First-principles data

The (001) face of Ir6 Mg5 Ti1 (Immm) (film 19.5 angstroms in thickness) was studied in HISS, where its calculated VBM–CBM gap equals 0.0 eV.
Within vdW-DF2, Ga1 In1 S1 Se2 (R3m) (remark: doubtful: the gap is so narrow that the bands may be crossed or inverted) is found to have a calculated smallest direct gap of 0.108 eV.
Within DFT-HSE06, Al2 Nb1 V1 (P4/mmm) is found to have a D(E) averaged from about 0.4 eV below to about 0.4 eV above E_F of 0.458 states/eV per atom.
Within DFT-HSE06, Ga1 In1 Se1 Ti6 (F4̄3m) is found to have a cell volume per atom of 18 Å³/atom.
The (010) face of C3 Nb1 Si2 (Imm2) (film 9.7 angstroms in thickness) was studied in HSEsol, where its D(E) averaged from about 0.2 eV below to about 0.2 eV above E_F equals 0.171 states/eV per atom.
Within DFT-r2SCAN, a Cr substitutional on Pt (CrPt) in Cu1 F6 Pt1 (P1̄) (1/6 substitution) is found to have a lattice parameter a of 4.924 Å, a b-axis length of 4.898 Å, a c-axis lattice parameter of 9.527 Å, an average bond length at the dopant site (6 nearest neighbors) of 1.837 Å and a per-atom volume change ΔV/V_0 of -0.504 %.
Within DFT-HSE06, the (0001) face of Au1 In8 Pd6 (R3̄) (film 11.0 angstroms in thickness) is found to have a calculated VBM–CBM gap of 0.0 eV.
A N substitutional on O (NO) (site 3 of 4) in Bi2 Ge1 O5 (Cm) (1/20 substitution) was studied in DFT-r2SCAN, where its cell spin magnetic moment equals 1 Bohr magnetons and its largest atomic spin magnetic moment equals 0.437 Bohr magnetons.
Co1 Cu1 Sn4 (R3̄m) was studied in SevenNet-l3i5 (machine-learned potential), where its ΔE_f equals 0.0 eV per atom.
Within HSE06+D3(BJ), AgSCO3F3 (R-3) (remark: doubtful: it includes the strain energy of another functional's geometry) is found to have a ΔE_f of -1.3 eV per atom.
The (112̄0) face of Ag1 As2 Au1 Ba2 (P6̄m2) (film 4.5 angstroms in thickness) was studied in v2-sregTM, where its electron affinity (EA) equals 2.6 eV.
Ru1 Ti2 (Cmcm) was studied in HISS, where its D(E) averaged from about 0.4 eV below to about 0.4 eV above E_F equals 0.490 states/eV per atom.
Au1 Ba1 Pd2 (R3̄m) was studied in DFT-PBEsol, where its D(E) averaged from about 0.2 eV below to about 0.2 eV above E_F equals 0.384 states/eV per atom and its Fermi velocity averaged over the Fermi surface equals 7.431 10⁵ m/s.
Within PET-OMat-S+D3(BJ) (machine-learned potential), a neutral interstitial Li atom (Liᵢ) in Co1 I10 Y6 (P1̄) (pure-element reservoirs, 34-atom supercell) is found to have a defect formation enthalpy ΔH_f of -0.7 eV.
The (110) surface of MgZnSi2O6 (C2/c) (12.9 Å film) was studied in HSE12 (remark: doubtful: it includes the strain energy of another functional's geometry), where its E_surf equals 0.9 J/m2.
Within DFT-r2SCAN, As4 Cd1 In2 Si1 (I4̄2m) is found to have a bulk modulus K of 63 GPa.